Calculated properties

Calculations on a surface Hf atom (bonded to 6 O, and to Cl of the adsorbate; 1.1 Å below the adsorbate-free surface's top heavy atom) beside the adsorbed product of the step O-H* + AlCl3 → O-AlCl2* + HCl on hydroxylated (001) face of monoclinic-phase HfO<sub>2</sub> bearing 7.6 bridging OH groups per square nanometer (θ = 0.95 nm⁻²) with r2SCAN+rVV10 (remark: the product may have lower forms) yield a shortest Hf–O bond length of 1.99 Å, a longest Hf–O bond length of 2.32 Å and a hafnium–chlorine bond distance to the adsorbate of 2.69 Å.